* rhombohedral AlC<sub>2</sub>CuO<sub>6</sub> (space group R-3): DFT (r2SCAN) electron effective mass m* 1.18 m_0
* orthorhombic FeIP (space group Pmn2<sub>1</sub>), +1% uniaxial strain parallel to [010]: DFT (r2SCAN) total energy per atom referenced to zero strain 0.471 meV per atom, σ<sub>uniaxial</sub> (tensile > 0) 0.819 GPa
* Ge2SiC (space group P-4m2), +1% biaxial strain in the (001) plane: DFT (r2SCAN) electronic density of states near the Fermi level (within about 0.2 eV) 0.046 states/eV per atom
* orthorhombic B<sub>4</sub>N<sub>3</sub>Sb (space group Pmm2): MACE-MPA-0 (machine-learned potential) (remark: doubtful: it includes the strain energy of another functional's geometry) heat of formation -0.1 eV per atom
* hexagonal AgRu (space group P-6m2): DFT (PBE) (remark: doubtful) net spin moment 0.5 Bohr magnetons per atom
* orthorhombic CuInO (space group Cmme): DFT (PBEsol) heat of formation -0.5 eV per atom
* MgIn3 (space group Pm-3m): DFT (PBEsol) electronic density of states near the Fermi level (within about 0.2 eV) 0.387 states/eV per atom, mean Fermi velocity ⟨v<sub>F</sub>⟩ 12.92 10⁵ m/s
* rhombohedral STeW (space group R3m), +1% biaxial strain parallel to (0001), zero out-of-plane strain: DFT-LDA computed bandgap energy 0.5 eV
* BaSrFeF6 (space group Aea2): DFT (r2SCAN) net spin moment 0.4 Bohr magnetons per atom
* tetragonal HfRu<sub>2</sub>Si<sub>2</sub>Sr (space group P4mm): DFT (PBE) cell length a 4.150 Å, unit-cell edge length c 7.174 Å, ρ 7.046 g/cm^3, average distance from each atom to its closest neighbor 2.611 Å
* Ba2CaHf3O9 (space group Cmmm): DFT-LDA computed smallest valence-to-conduction band gap at the same k-point 3.687 eV
* GeGa2Te4 (space group I-4m2): TPSS electronic density of states near the Fermi level (within about 0.2 eV) 0.520 states/eV per atom
* trigonal CNbTa (space group P3m1): DFT (PBEsol) mean atomic volume 14 Å³/atom
* tetragonal CoFeMnPd (space group P4mm): DFT (PBEsol) ħω_p,c 4.018 eV, orientation-averaged ρλ product 9.066 10⁻¹⁶ Ω m², in-plane ρ<sub>0</sub> × λ (⊥ c) 8.538 10⁻¹⁶ Ω m², c-axis resistivity scaling figure of merit (ρ<sub>0λ</sub>) 10.34 10⁻¹⁶ Ω m²
* perovskite barium zirconium sulfide (space group Pnma), -1.5% (010) biaxial strain: PET-OMat-S (machine-learned potential) total energy per atom referenced to zero strain 4.357 meV per atom, average in-plane stress (σ<sub>xx</sub> + σ<sub>yy</sub>)/2 (tensile > 0) -1.854 GPa
* trigonal CdHgMgSe<sub>3</sub> (space group P3m1), +0.8% (11-20) biaxial strain: DFT (PBEsol) (remark: doubtful: the gap is so narrow that the bands may be inverted) hole conductivity effective mass (directional harmonic mean) 0.086 m_0
* rhombohedral GeNi<sub>4</sub>Si<sub>3</sub> (space group R3), -3% biaxial strain parallel to (0001), zero out-of-plane strain: DFT (PBE) electronic density of states near the Fermi level (within about 0.2 eV) 0.357 states/eV per atom, total energy per atom referenced to zero strain 28.39 meV per atom, average in-plane stress (σ<sub>xx</sub> + σ<sub>yy</sub>)/2 (tensile > 0) -13.40 GPa
* Sb<sub>4</sub>Se<sub>3</sub>Te<sub>3</sub>, 2D sheet, ε = +2.25% along the shortest lattice translation, zero transverse strain: LAK ionization potential 5.3 eV
* CoAl4 (space group R-3m): DFT (PBEsol) net spin moment 0.1 Bohr magnetons per atom
* cubic Ge<sub>5</sub>N<sub>8</sub>Sn (space group F-43m): DFT (PBE) cell length a 8.469 Å, ρ 6.495 g/cm^3, average distance from each atom to its closest neighbor 1.985 Å
* B4 magnesium oxide, +2% (10-10) biaxial strain: PET-OMAD-S (machine-learned potential) total energy per atom referenced to zero strain 4.252 meV per atom, average in-plane stress (σ<sub>xx</sub> + σ<sub>yy</sub>)/2 (tensile > 0) 2.937 GPa
* tetragonal O<sub>5</sub>SbTa (space group I4mm): PET-OMAD-S (machine-learned potential) (remark: without LO-TO splitting) highest Γ-point phonon frequency 990 1/cm
* hexagonal AuCSc (space group P6<sub>3</sub>mc): DFT (PBE) ρ 9.184 g/cm^3, average distance from each atom to its closest neighbor 2.340 Å, cell length a 3.799 Å, unit-cell edge length c 7.347 Å, mean distance between the carbon site and the 10 closest atoms 2.809 Å
* BaB2ZrO6 (space group R-3), -2% biaxial strain in the (0001) plane: DFT (PBEsol) (remark: doubtful) hole conductivity effective mass (directional harmonic mean) 2.170 m_0
* tetragonal MnNaSb (space group P4/nmm), +2% uniaxial strain parallel to [110]: DFT (PBEsol) highest spin magnetic moment among all atomic sites 3.620 μB, total energy per atom referenced to zero strain 1.505 meV per atom, σ<sub>uniaxial</sub> (tensile > 0) 1.016 GPa; vs measured: unstrained MnNaSb (PbFCl type, P4/nmm): ordered moment 4.08 μB (for Mn, extrapolated to 0 K)
* beta′-AgZn (space group Pm-3m): DFT (PBEsol) cell length a 3.120 Å, ρ 9.472 g/cm^3, average distance from each atom to its closest neighbor 2.702 Å; vs measured: a = 3.16 Å (β', B2, medium-temperature phase)
* tetragonal CoCu<sub>2</sub>Ni<sub>2</sub> (space group I4/mmm): DFT (r2SCAN) net spin moment 0.6 Bohr magnetons per atom
* orthorhombic AsBInSb (space group Pmm2): DFT-LDA mean atomic volume 22 Å³/atom
* fcc palladium: DFT-LDA cell length a 3.843 Å, ρ 12.46 g/cm^3, average distance from each atom to its closest neighbor 2.717 Å; vs measured: a = 3.89 Å (fcc), density 12 g/cm³ (at STP)
* tetragonal Al<sub>2</sub>NiTa (space group I-4m2): WC electronic density of states near the Fermi level (within about 0.2 eV) 0.751 states/eV per atom, mean Fermi velocity ⟨v<sub>F</sub>⟩ 3.183 10⁵ m/s
* HgBiO2 (space group P4mm), at 2 GPa: DFT (PBE) change in cell volume -8.201 %
* WRuIrCo (space group Pmmm): optB88-vdW mean atomic volume 14 Å³/atom